Computed values

O interstitial near the amorphous ZrO<sub>2</sub>/amorphous SiO<sub>2</sub> interface, z = 0.6 Å into a-ZrO<sub>2</sub> (z = 0 at interface 1), nearest bonded atoms 2 O at q = +2, 2 Si and 1 Zr at q = -2
functional: HISS
remark: one site in one model; a metastable level in HSE06; the defect moves or rebonds away from this site; the same calculation in HSE06 missed its lab check
E<sub>t</sub> − E<sub>v</sub> (+1/0), a-ZrO<sub>2</sub>: 2.09 eV

defect complex of an oxygen vacancy and an added hydrogen atom near the a-ZrO<sub>2</sub>/a-Al<sub>2</sub>O<sub>3</sub> heterointerface, 1.8 Å into the a-ZrO<sub>2</sub> from interface 1
functional: DFT-r2SCAN
remark: one site in one model; a metastable level in HSE06; the passivant doesn't stay bonded at the defect; its depth differs with its charge; the same calculation in HSE06 missed its lab check
E<sub>t</sub> − E<sub>v</sub> (+3/+2), a-ZrO<sub>2</sub>: 3.44 eV
E<sub>t</sub> − E<sub>v</sub> (+2/+1), a-ZrO<sub>2</sub>: 0.94 eV